DFT results

Formula; Case; Method; Remark; EB(O 1s) − ⟨EB(O 1s, defect-free film)⟩ [eV]
amorphous Ga-Zn-O with Ga:Zn = 1:1; "O atom (of a hydroxyl; neighbours Zn at 1.96 Å (which has 4 O), Zn at 2.01 Å (4 O), Zn at 2.09 Å (4 O); H at 0.974 Å; 0.97 Å from the defect) at an O vacancy holding two H (charge +2; as one H on metal and a hydroxyl; the missing O was bonded to 2 Ga and 1 Zn; nearest metals Ga at 1.8 Å, Zn at 2.2 Å, Ga at 2.9 Å, Zn at 3.1 Å and Ga at 3.2 Å)"; r2SCAN ΔSCF; "a learned potential made the glass; without the cell's charged background, about 0.2 eV higher per unit of positive charge"; 1.29